- kesterite Ag2SnTe4Zn, (110)-oriented surface, AgSnTe2-terminated, with AgZnTe2 beneath and, on the other side, AgZnTe2-terminated, with AgSnTe2 beneath: r2SCAN+rVV10 mean surface excess energy per unit area 0.47 J m⁻², azimuthally averaged mean surface stress (tensile > 0) 0.6 N/m
- Zr2PdH2 in I4/mmm, (101) surface, ending in Pd over H and, on the other side, ending in H over Zr: r2SCAN mean surface excess energy per unit area 1.73 J m⁻², azimuthally averaged mean surface stress (tensile > 0) 1.9 N/m
- B20 cobalt monosilicide in #198, (111)-oriented surface, Co-terminated, with 3 Si beneath and, on the other side, Si-terminated, with 3 Co beneath: r2SCAN mean surface excess energy per unit area 2.53 J m⁻², azimuthally averaged mean surface stress (tensile > 0) 2.3 N/m
- tetragonal spinel copper manganite, (001)-oriented surface, Cu-terminated, with 2 O beneath and, on the other side, terminated by 2 O, with 2 Mn beneath: r2SCAN mean surface excess energy per unit area 0.76 J m⁻², azimuthally averaged mean surface stress (tensile > 0) 3.0 N/m
- monoclinic Ag2CdS3SeSn in #8, (111)-oriented surface, S-terminated, with Sn beneath and, on the other side, Ag-terminated, with S beneath: r2SCAN+rVV10 mean surface excess energy per unit area 0.53 J m⁻², azimuthally averaged mean surface stress (tensile > 0) 0.4 N/m
- tetragonal AlGa3Pt4Sr2 in #115, (001)-oriented surface, terminated by half a layer of Sr, with Ga beneath and, on the other side, terminated by half a layer of Sr, with Pt beneath: r2SCAN mean surface excess energy per unit area 1.11 J m⁻², azimuthally averaged mean surface stress (tensile > 0) 0.7 N/m
- cubic InNi4Zr in #216, (110)-oriented surface, terminated by 2 Ni, with ZrNi2In beneath and, on the other side, ZrNi2In-terminated, with 2 Ni beneath: r2SCAN mean surface excess energy per unit area 2.00 J m⁻², azimuthally averaged mean surface stress (tensile > 0) 1.4 N/m
- Hf in P6/mmm, (0001) surface, ending in Hf over 2 Hf and, on the other side, ending in 2 Hf over Hf: r2SCAN mean surface excess energy per unit area 2.21 J m⁻², azimuthally averaged mean surface stress (tensile > 0) 1.5 N/m
- tetragonal Bi2F2OSr2Ti2 in #139, (001)-oriented surface, terminated by half a layer of Sr, with 2 F beneath and, on the other side, terminated by half a layer of Sr, with Bi beneath: r2SCAN mean surface excess energy per unit area 0.90 J m⁻², azimuthally averaged mean surface stress (tensile > 0) -0.2 N/m
- tetragonal PPd5Zn in #123, (100)-oriented surface, Pd2Zn-terminated, with Pd3P beneath and, on the other side, Pd3P-terminated, with Pd2Zn beneath: r2SCAN mean surface excess energy per unit area 1.52 J m⁻², azimuthally averaged mean surface stress (tensile > 0) 1.8 N/m
- triclinic Ba5In5O12 in #2, (011)-oriented surface, In-terminated, with O and BaO beneath and, on the other side, BaO2-terminated, with In beneath: r2SCAN mean surface excess energy per unit area 0.55 J m⁻², azimuthally averaged mean surface stress (tensile > 0) -0.1 N/m
- tetragonal Cu2InY2 in #127, (110)-oriented surface, Y-terminated, with 2 In beneath and, on the other side, Cu-terminated, with Y2Cu2 beneath: r2SCAN mean surface excess energy per unit area 1.33 J m⁻², azimuthally averaged mean surface stress (tensile > 0) 1.0 N/m
- mu-phase Fe6Ta7, (10-11)-oriented surface, Ta-terminated, with 2 Fe beneath and, on the other side, Ta-terminated, with Fe beneath: r2SCAN mean surface excess energy per unit area 2.91 J m⁻², azimuthally averaged mean surface stress (tensile > 0) 2.6 N/m
- rhombohedral CdInPSe in #160, (01-18)-oriented surface, CdInPSe-terminated, with CdInPSe beneath: r2SCAN+rVV10 mean surface excess energy per unit area 0.65 J m⁻², azimuthally averaged mean surface stress (tensile > 0) 0.3 N/m
- trigonal Mn2S6Ti in #164, (0001)-oriented surface, S-terminated, with Ti beneath and, on the other side, S-terminated, with Mn, S and S beneath: r2SCAN+rVV10 mean surface excess energy per unit area 0.18 J m⁻², energy per unit area to cleave the crystal 22.6 meV/Å², azimuthally averaged mean surface stress (tensile > 0) 0.1 N/m
- trigonal Ba5O14V5 in #164, (10-10)-oriented surface, terminated by O (out of Ba2VO2), with Ba2VO2 and O beneath and, on the other side, terminated by Ba2VO (out of Ba2VO2), with O beneath: r2SCAN mean surface excess energy per unit area 0.94 J m⁻², azimuthally averaged mean surface stress (tensile > 0) 0.7 N/m
- cubic AsIn4Sb3 in #215, (111)-oriented surface, terminated by half a layer of In, with Sb3As beneath and, on the other side, terminated by half a layer of In, with In beneath: r2SCAN+rVV10 mean surface excess energy per unit area 0.77 J m⁻², azimuthally averaged mean surface stress (tensile > 0) 0.8 N/m
- monoclinic BiSb3Te6 in #8, (100)-oriented surface, terminated by 2 Te, with Sb beneath: r2SCAN+rVV10 mean surface excess energy per unit area 0.16 J m⁻², energy per unit area to cleave the crystal 20.4 meV/Å², azimuthally averaged mean surface stress (tensile > 0) 0.2 N/m
- LaRh2Ga2 in P4/nmm, (001) surface, ending in half a plane of La over Ga and, on the other side, ending in half a plane of La over Rh: r2SCAN mean surface excess energy per unit area 1.49 J m⁻², azimuthally averaged mean surface stress (tensile > 0) 1.1 N/m
- rhombohedral niobium gallium carbide in #160, (01-12)-oriented surface, Ga-terminated, with Nb beneath and, on the other side, Nb-terminated, with C, Nb and Ga beneath: r2SCAN mean surface excess energy per unit area 2.07 J m⁻², azimuthally averaged mean surface stress (tensile > 0) 1.0 N/m
- trigonal CaIr2P2 in #154, (0001)-oriented surface, P-terminated, with CaIr beneath and, on the other side, Ir-terminated, with P beneath: r2SCAN mean surface excess energy per unit area 1.56 J m⁻², azimuthally averaged mean surface stress (tensile > 0) 0.7 N/m
- rhombohedral Ge3SnTe4 in #160, (10-11)-oriented surface, Ge-terminated, with Sn beneath and, on the other side, terminated by 2 Te, with 2 Ge beneath: r2SCAN+rVV10 mean surface excess energy per unit area 0.36 J m⁻², azimuthally averaged mean surface stress (tensile > 0) 0.0 N/m
- cubic Laves phase Co2Sc, (110)-oriented surface, ScCo-terminated, with Co beneath and, on the other side, Co-terminated, with ScCo beneath: r2SCAN mean surface excess energy per unit area 2.20 J m⁻², azimuthally averaged mean surface stress (tensile > 0) 0.7 N/m
- tetragonal CaMo2O8Sr in #119, (110)-oriented surface, terminated by 2 O, with CaMo beneath and, on the other side, terminated by 2 O, with SrMo beneath: r2SCAN mean surface excess energy per unit area 0.54 J m⁻², filled surface-state level above Ev 0.44 eV, azimuthally averaged mean surface stress (tensile > 0) 0.9 N/m
- epsilon-Al8Fe5, (211)-oriented surface, FeAl-terminated, with 2 Al beneath and, on the other side, Fe2Al2-terminated, with Al beneath: r2SCAN mean surface excess energy per unit area 1.76 J m⁻², azimuthally averaged mean surface stress (tensile > 0) 1.9 N/m
- Y4C7 in P21/c, (010) surface, ending in Y over C and, on the other side, ending in C over Y: r2SCAN mean surface excess energy per unit area 2.13 J m⁻², azimuthally averaged mean surface stress (tensile > 0) 0.4 N/m
- B2 CuPd, (111)-oriented surface, Pd-terminated, with Cu beneath and, on the other side, Cu-terminated, with Pd beneath: r2SCAN mean surface excess energy per unit area 1.91 J m⁻², azimuthally averaged mean surface stress (tensile > 0) 1.2 N/m
- tetragonal Cu2In2NiPdZr2 in #115, (100)-oriented surface, ZrPdCuIn-terminated, with ZrNiCuIn beneath and, on the other side, ZrNiCuIn-terminated, with ZrPdCuIn beneath: r2SCAN mean surface excess energy per unit area 1.66 J m⁻², azimuthally averaged mean surface stress (tensile > 0) 1.9 N/m
- orthorhombic Nd3Ni2Sn7 in #65, (010)-oriented surface, terminated by 2 Sn, with Ni beneath and, on the other side, NdSn-terminated, with 2 Sn beneath: r2SCAN mean surface excess energy per unit area 0.96 J m⁻², azimuthally averaged mean surface stress (tensile > 0) 1.8 N/m
- hexagonal Ge3Sb3Y10 in #189, (10-11)-oriented surface, terminated by half a layer of Y, with Ge beneath and, on the other side, terminated by half a layer of Y, with Sb beneath: r2SCAN mean surface excess energy per unit area 1.20 J m⁻², azimuthally averaged mean surface stress (tensile > 0) 1.1 N/m
- orthorhombic AlGa2LaPt in #44, (011)-oriented surface, La-terminated, with Al beneath and, on the other side, Ga-terminated, with Ga and Pt beneath: r2SCAN mean surface excess energy per unit area 1.39 J m⁻², azimuthally averaged mean surface stress (tensile > 0) 1.5 N/m
- tetragonal Cu2LuO4 in #88, (110)-oriented surface, O-terminated, with 2 Cu beneath and, on the other side, O-terminated, with Lu beneath: r2SCAN mean surface excess energy per unit area 1.64 J m⁻², azimuthally averaged mean surface stress (tensile > 0) 1.1 N/m